Computed values

Formula  Space group  System  Method  Work function [eV]
tetragonal Ti$_{3}$Ir$_{2}$Pt  P4/mmm  (1 1 0) surface, 8.1 Å slab  hybrid DFT (HSE06)  4.3
hexagonal MgNi$_{2}$In  P6$_{3}$/mmc  (10-10) surface, 11.1 Å slab  DFT (LDA)  4.4